{"formula": "LiNbO3-type MgO₃Ti", "sg": "R3c, #161", "expt.": "MgO3Ti (R-3): band gap = 3.7 eV (298 K)", "xc": "hybrid DFT (HSE06)", "calculated band-gap energy [eV]": 5.04}
{"formula": "TiO2", "sg": "Fd-3m", "expt.": "TiO2 (tetragonal): band gap = 3.1 eV", "xc": "evGW0@r2SCAN", "calculated band-gap energy [eV]": 6.42}
{"formula": "Ag-Sn compound AgSn₂", "sg": "Fm3̄m, #225", "case": "ε_biax = -0.8% in the (111) plane", "xc": "vdW-DF", "remark": "without LO-TO splitting", "maximum zone-center phonon frequency (no LO-TO splitting) [cm⁻¹]": 110}
{"formula": "corundum O₃V₂", "sg": "R3̄c, #167", "case": "ε_biax = -3% in the (101̄0) plane", "expt.": "unstrained O3V2 (R-3c): ordered moment = 1.2 μB (for V)", "xc": "DFT (PBEsol)", "mean density of states in a window of roughly ±0.2 eV centred on E_F [states/eV per atom]": 0.410, "spin polarization ratio near the Fermi energy [%]": 41.40, "largest single-site spin moment (m_max) [Bohr magnetons]": 0.829, "E_strain [meV per atom]": 20.76, "mean in-plane normal stress in the tension-positive convention [GPa]": -10.98}
{"formula": "AlLa₂SbTe₆", "sg": "Cm, #8", "xc": "DFT-LDA", "mean atomic volume [Å^3/atom]": 34.2}
{"formula": "aluminum sulfide Al₂S₃", "sg": "Cc, #9", "expt.": "Al2S3 (P61): formation enthalpy = -172.9 kcal/mol (298 K, combustion microbomb calorimetry)", "xc": "DFT (r2SCAN)", "formation energy [eV atom⁻¹]": -1.26}
{"formula": "Al₅As₃Bi₃In", "sg": "P3m1, #156", "xc": "DFT-LDA", "calculated band-gap energy [eV]": 0.00}
{"formula": "AuCu₂S₄Si", "sg": "I4̄2m, #121", "xc": "DFT (PBEsol)", "calculated band-gap energy [eV]": 0.00}
{"formula": "Ca₂LiNS", "sg": "P4/mmm, #123", "xc": "DFT-LDA", "mean atomic volume [Å^3/atom]": 16.6}
{"formula": "lanthanum palladium nickel phosphide LaPdNiP₂", "sg": "I4̄m2, #119", "xc": "hybrid DFT (HSE06)", "remark": "without LO-TO splitting", "maximum zone-center phonon frequency (no LO-TO splitting) [cm⁻¹]": 360}
{"formula": "NaGaIn2I6", "sg": "R-3", "xc": "r2SCAN+SOC", "calculated band-gap energy [eV]": 0.80}
{"formula": "Rb2Ag2TiSe4", "sg": "C222", "xc": "DFT (r2SCAN)", "mean atomic volume [Å^3/atom]": 29.3}